According to r²SCAN, Pt<sub>2</sub>Au<sub>2</sub>IrO<sub>5</sub> (Pmn2<sub>1</sub>) has a theoretical density of 13.96 g/cm³, a formation energy with respect to competing phases of 78 meV atom⁻¹, a cohesive energy (E<sub>coh</sub>) of 4.46 eV atom⁻¹ and a N(E<sub>F</sub>) of 0.35 per eV per atom. According to r2SCAN+rVV10, AlGe5Bi2 (Pm) has an E<sub>f</sub> of 0.1 eV atom⁻¹. According to r2SCAN+U, TaWO5 (Pba2) has a theoretical density of 8.53 g/cm³ and a formation energy with respect to competing phases of 43 meV atom⁻¹. According to r2SCAN+rVV10, a (116) slab of Be<sub>4</sub>P<sub>2</sub>S (P4<sub>2</sub>/nmc) has a specific surface energy of 0.9 J m-2. According to r²SCAN, a (21-31) slab of Th<sub>2</sub>Mn<sub>3</sub>Al (R-3m) has a specific surface energy of 1.5 J m-2. At the r2SCAN+U level, VO (P2/c) shows a theoretical density of 5.56 g/cm³ and a formation energy with respect to competing phases of 29 meV atom⁻¹. Experimentally, VO (Fm-3m) has a density of 5.758 g/cm³. At the r²SCAN level, La6Co5GeC5 (Pmmm) shows a bulk elastic modulus of 101 GPa. According to r2SCAN+rVV10, Ni<sub>2</sub>SeS (P-6m2) has an E<sub>f</sub> of -0.4 eV atom⁻¹. According to PBEsol+DMFT at 600 K with a fixed double counting, paramagnetic, V<sub>2</sub>Mn<sub>3</sub>Al (P-3m1) (double counting: fixed, bands: pbesol, kelvin: 600) has a paramagnetic DMFT band gap of 0.0 eV, a DMFT mass enhancement of 2.00, a Sommerfeld coefficient γ per formula unit from DMFT of 29.4 mJ/(mol K²), a largest persistent on-site moment along one axis in the paramagnetic DMFT solution of 1.20 μ_B and a maximum instantaneous local moment along a single axis (DMFT) of 2.36 μ_B. According to HSE, VOBr (Pmmn) has a calculated bandgap energy of 2.8 eV. According to GGA-PBEsol, a (111) slab of LiNiPd<sub>2</sub> (P4/mmm) has a specific surface energy of 1.6 J m-2. According to GGA-PBEsol, a (10-2) slab of V<sub>8</sub>ReGe (P2/m) has a vacuum work function of 4.3 eV. At the r2SCAN+rVV10 level, Ga<sub>4</sub>SnSb<sub>2</sub>Se (I-42m) shows a rigidity modulus of 31 GPa and an elastic modulus (E) of 79 GPa. At the r2SCAN+rVV10 level, AgCu<sub>2</sub>SbS<sub>4</sub> (I-42m) shows a bulk elastic modulus of 73 GPa. At the HSE level, Li4NbO5 (P1) shows a calculated bandgap energy of 4.5 eV. At the r²SCAN level, Ti4ON4 (I4/m) shows a theoretical density of 4.84 g/cm³, a formation energy with respect to competing phases of 28 meV atom⁻¹, a cohesive energy (E<sub>coh</sub>) of 6.60 eV atom⁻¹ and a N(E<sub>F</sub>) of 0.25 per eV per atom.